Compound & Symmetry & Case & lab value & Theory & Remark & Result \\
\hline
hexagonal TiMoSe$_4$ & P$\bar{6}$m2, hexagonal & - & - & rVV10 & - & volume per atom 22.1 Å³ per atom \\
orthorhombic HfSi$_3$CGe$_3$ & Pmm2, orthorhombic & - & - & mBEEF & - & formation energy per atom 0.08 eV per atom \\
cubic Ca$_6$Si$_2$O & Fm$\bar{3}$m, cubic & - & - & PBEsol & - & incompressibility 47 GPa \\
tetragonal AgCuCdSiSe$_4$ & I$\bar{4}$, tetragonal & - & - & LDA & doubtful: it includes the strain energy of another functional's geometry & formation energy per atom -0.30 eV per atom \\
tetragonal Ta$_2$V$_2$GeSi & P4mm, tetragonal & - & - & optPBE-vdW & - & volume per atom 15.2 Å³ per atom \\
cubic BaSiCl$_6$ & Fm$\bar{3}$m, cubic & - & - & r2SCAN & - & volume per atom 36.3 Å³ per atom \\
monoclinic AgGeSeS$_2$ & C2/m, monoclinic & +1.5% isotropic strain within the (001) plane & - & HSE06+D3(BJ) & - & D(E) averaged from about 0.2 eV below to about 0.2 eV above E$_F$ 0.406 states/eV per atom; strain energy 1.813 meV/atom; mean in-plane stress σ$_∥$ (positive = tensile) 0.901 GPa \\
orthorhombic Mg$_6$La$_4$CdAg & Fmm2, orthorhombic & - & - & r2SCAN & - & density ρ 4.641 g cm⁻³; mean NN distance 3.148 Å; lattice constant a 6.869 Å; b-axis lattice constant 10.53 Å; lattice parameter c 18.24 Å; avg. NN distance at the Cd site (11 neighbors) 3.335 Å \\
cubic Ra$_2$ZrSnO$_6$ & Fm$\bar{3}$m, cubic & +2% biaxial (001) strain at constant perpendicular cell length & - & HSE06 & - & calculated band gap 4.99 eV \\
cubic VSi & P2$_1$3, cubic & - & - & HSE06 & - & formation energy per atom -0.52 eV per atom \\
monoclinic Cd$_5$ZnSeS$_3$Te$_2$ & Cm, monoclinic & -3% biaxial (010) strain at constant perpendicular cell length & - & HSE06 & - & mean NN distance 2.499 Å; minimum distance from Cd to its nearest neighbors 2.496 Å; maximum first-shell Cd–neighbour separation r$_{max}$ 2.780 Å \\
cubic HfAuNiZn & F$\bar{4}$3m, cubic & - & - & r2SCAN & - & volume per atom 15.6 Å³ per atom \\
ScInS3 & P21/m & on the lattice of ScInSe3 & - & r2SCAN & - & mean NN distance 2.487 Å; average first-shell bond length around the S site 2.612 Å \\
tetragonal Ga$_2$S$_2$Te & I4$_1$md, tetragonal & +0.75% isotropic strain within the (110) plane & - & r2SCAN & - & volume per atom 26.3 Å³ per atom \\
Ti2Al & Cmcm & - & - & optB86b-vdW & - & D(E) averaged from about 0.2 eV below to about 0.2 eV above E$_F$ 1.007 states/eV per atom \\
hexagonal NiCN$_2$ & P$\bar{6}$m2, hexagonal & under 16 GPa & - & BEEF-vdW & - & net magnetization 0.00 μ_B/atom \\
rhombohedral Al$_2$PSb & R3m, rhombohedral & under 2 GPa & - & SOGGA11-X & - & calculated minimum direct band gap 2.815 eV \\
rhombohedral HfZrRh$_2$Sb$_2$ & R3m, rhombohedral & - & - & WC & - & m$_h$* (harmonic average over directions) 0.405 m0 \\
Ba4MgZn3Ge4 & I-42m & - & - & MS2 & - & calculated band gap 0.00 eV \\
tetragonal PdAuAgIn & I$\bar{4}$m2, tetragonal & - & - & PBEsol & - & D(E) averaged from about 0.2 eV below to about 0.2 eV above E$_F$ 0.382 states/eV per atom; average v$_F$ 9.014 10⁵ m/s; Hill-averaged shear modulus G$_H$ 31.12 GPa; Young's modulus E in the Hill approximation 87.03 GPa; C$_{11}$ 166.6 GPa; C$_{12}$ 122.8 GPa \\
tetragonal ZrTaNb$_2$Ge$_2$ & P4mm, tetragonal & - & - & r2SCAN & - & volume per atom 17.8 Å³ per atom \\
tetragonal Ca$_4$Bi$_2$O & I4/mmm, tetragonal & applied [001]–[110] shear of +2.25% & - & MACE-MPA-0 (machine-learned potential) & - & strain energy 1.323 meV/atom; shearing stress 0.682 GPa \\
ZrCu2Hg & Fm-3m & - & - & PET-MAD-S 1.6 (machine-learned potential) & without LO-TO splitting & highest optical phonon frequency at Γ 198 cm^-1 \\
tetragonal ZnO & P4$_2$/mnm, tetragonal & - & ZnO (P63mc): static permittivity = 8.75 & r2SCAN & doubtful & ε(0) 8.7 \\